First-principles data

HSE06-D3(BJ)//r2SCAN+rVV10 with a ωB97M-V cluster correction predicts that the reaction O-H* + Zr(NMe2)4 → O-Zr(NMe2)3* + HNMe2 (first ligand exchange) on 2×1-reconstructed Ge(100) with OH and H sharing each dimer and no alternation of the OH side along the row (1.28 nm² surface cell) (remark: not checked against measurements) has a ΔE$_{ads}$ before reaction (negative if bound) of -1.39 eV, a net reaction energy including product desorption, from separated reactants to separated products of -1.47 eV, a product-complex energy relative to the separated reactants (products adsorbed, not yet desorbed) of -2.46 eV and a ΔE$_{des}$ of the gaseous product of 0.98 eV.